Calculated properties

Compound; Symmetry; System; Method; Volume [Å³/atom]
Co4Al3Fe; P4/mmm; +2% biaxial strain in the (100) plane; EAM (force field); 12.8
TiMoN₂; P6̄m2, hexagonal; -; GGA-PBEsol; 11.1
Ga2PAs; P3m1; -; PET-OMat-S (machine-learned potential); 22.3
BaCaTi2O6; Fm-3m; -; WC; 12.1